Calculated properties

With HSE06 with spin–orbit coupling, we obtain for SrPdSi (space group P213) an intrinsic S at T = 300 K (DOS scattering model) of 3 μV K⁻¹, an intrinsic S at T = 600 K (DOS scattering model) of 6 μV K⁻¹ and an intrinsic S at T = 900 K (DOS scattering model) of 11 μV K⁻¹.
Calculations on hole transport in ordered Hg<sub>0.5</sub>Zn<sub>0.5</sub>O (space group R-3m, No. 166) with HSE06 with spin–orbit coupling yield an absolute Seebeck coefficient S(T = 900 K) at doping level N = 1e+18 cm⁻³ of 847 μV K⁻¹, an absolute Seebeck coefficient S(T = 900 K) at doping level N = 1e+19 cm⁻³ of 648 μV K⁻¹, an absolute Seebeck coefficient S(T = 900 K) at doping level N = 1e+20 cm⁻³ of 450 μV K⁻¹ and an absolute Seebeck coefficient S(T = 900 K) at doping level N = 1e+21 cm⁻³ of 253 μV K⁻¹.
Calculations on Ca<sub>2</sub>TiO<sub>4</sub> (space group Pnma, No. 62) (at a temperature of 300 K) with DFT (r2SCAN) yield an intragranular κ<sub>lat</sub> along the a axis (grain size 100 nm) of 2.9 W/m-K, an intragranular κ<sub>lat</sub> along the b axis (grain size 100 nm) of 5.2 W/m-K and a κ<sub>L</sub> along c in a single 100 nm grain of 5.0 W/m-K.
Calculations on V<sub>2</sub>WO<sub>6</sub> (space group P4<sub>2</sub>/mnm, No. 136) with PBEsol+U yield a highest polar LO phonon frequency of 752 cm^-1.